When one impact of a neutral 25 eV F atom on free monolayer of h-BN (incident along the normal, on a line that passes 0.71 Å from B at the top and 0.73 Å from N at the top, slab at 0 K) is calculated with r2SCAN molecular dynamics (remark: not checked against measurements; one trajectory, not a mean), the relaxed depth of the F that stays (below the host's highest atom, negative above it) is -2.4 Å and the number of the slab's bonds left broken (between the atoms that remain, after relaxing) is 0.00.

When the overall reaction WBr5(g) + (5/2) BH3(g) → W(s) + (5/2) BHBr2(g) + (5/2) H2(g) is calculated with CCSD(T) with measured sublimation enthalpies, the reaction enthalpy at 298 K is -3.49 eV.

When one O2 molecule on free-standing monolayer 1H-MoS2 with two S vacancies, one in each face and as close as they can be (in its physisorption well) is calculated with r2SCAN+rVV10 (remark: the molecule can also react with the sheet), the O-O bond length in the molecule is 1.226 Å, the largest displacement of an atom of the sheet is 0.00 Å and the net spin moment is 2 μB.

When N-doped 2H-MoS2 (P63/mmc) with 1.56% of S sites substituted (5.8×10²⁰ cm⁻³) (layered bulk, periodic dopants (q = 0), undoped r2SCAN+rVV10 cell, w/o SOC) is calculated with r2SCAN on r2SCAN+rVV10 geometries (remark: not checked against measurements), the Fermi level below the valence band edge is 0.231 eV and the Fermi level below the conduction band edge is 1.174 eV.

When a missing Si atom close to the Si4O5N2/Si(001) heterointerface (distance from interface 1 into the Si: 1.0 Å) is calculated with TASK (remark: one site in one model; shallow levels aren't counted), the stable charge with the Fermi level at the VBM of Si is 1 e and the stable charge with the Fermi level at the CBM of Si is 0.00 e.

When the 8-formula-unit perovskite BaTiO3 cell containing 1 Ga in place of Ti and 1 H on interstitial sites (stress-free P1 structure, lowest-energy arrangement identified) is calculated with r2SCAN+rVV10 (remark: not checked against measurements), the share of O in the valence band edge is 0.99, the share of Ti in the conduction band edge is 0.91 and the share of O in the conduction band edge is 0.07.

We ran r2SCAN+rVV10 on the etch step COF2(g) → COF (on 1 Ga and 1 O) + F (on 2 Ga), with the surface's Ga-O parted (COF2 breaking its C-F bond) on pristine β-Ga2O3(010) (1.37 nm² surface cell) (remark: the surface is metastable, as it has a lower form; charges from the smooth valence density) and found that its total Bader charge of the atoms that came from the gas (with the products adsorbed) is -0.16 e.

When the Na_Mg-V_Mg complex in cubic MgO (Fm-3m, #225) (charge -1, spin 1, about C2v symmetry, nucleus: O with 4 Mg at 2.02 to 2.17 Å and 1 Na at 2.25 Å, with the most spin, mean of 2 alike) is calculated with HSE06, the principal ¹⁷O hyperfine value (smallest in size) is 38.7 MHz, the principal ¹⁷O hyperfine value (middle in size) is 38.7 MHz, the principal ¹⁷O hyperfine value (largest in size) is -139 MHz and the core-polarization part of the isotropic ¹⁷O hyperfine coupling is 49.6 MHz.

When the Ga_In-O_i complex in c-In2O3 (minimum-energy configuration at every charge state) is calculated with DD-r2SCAN (remark: not checked against measurements), the relaxation volume (charge +1, Fermi level at the valence band top) is 1.1 Å³ and the relaxation volume (charge +1, Fermi level at the conduction band bottom) is 6.8 Å³.

We ran rev-vdW-DF2 on an ordered monolayer of the thiol C6H5F9S (R-SH → RS* + H*, R = 1H,1H,2H,2H-perfluorohexyl, H* on a surface anion) on uncoated AlN(10-10) substrate (areal density 2.59 nm⁻², 2-molecule supercell) (remark: not checked against measurements) and found that its reaction energy per molecule (from the uncoated surface and the gas, negative if favourable) is -3.48 eV and its reaction energy per area (from the uncoated surface and the gas, negative if favourable) is -9.0 eV/nm².

We ran DD-PBE0 on HSE06 geometries on the As_Si-S_O complex in α-quartz SiO2 (P3221, #154) (charge 0, spin 1/2, about C1 symmetry, nucleus: S with 1 Si at 2.07 Å and 1 As at 2.34 Å, part of the defect and with the most spin) (remark: the isotropic part lacks core polarization) and found that its isotropic ³³S hyperfine coupling a is 20.0 MHz and its axial ³³S hyperfine coupling b (A∥ = a + 2b) is 50.8 MHz.

When the band of the bend of NH bonded to two Si (mixed with the antisymmetric Si-N stretch of NH bonded to two Si; the lower in wavenumber of 2 such; one mode per cell) at the reacting site after the step Ru(dmbd)(CO)3 → Ru(dmbd)(CO)2* + CO (dmbd = 2,3-dimethylbutadiene) on β-Si3N4(0001) with 6.0 NH2/nm² and 6.0 NH/nm² (cell area 1.5 nm²) is calculated with r2SCAN+rVV10 (remark: the product may have lower forms), the share of the named motion in the band is 71 %.